Calculated properties

Calculations on PSeCl (space group R3m) with HSE06+D3(BJ) yield a computed band gap of 1.44 eV.